{"compound": "Mn-for-Al substitution at the Σ5 (310)[001] symmetric tilt grain boundary in RuAl of CsCl type", "system": "solute replacing Al at 0.9 Å from the GB plane, coverage of 1 atom per 0.84 nm²", "method": "DFT-r2SCAN", "remark": "not checked against measurements", "segregation energy from a substitutional site in bulk RuAl (negative if bound) [eV]": 0.26}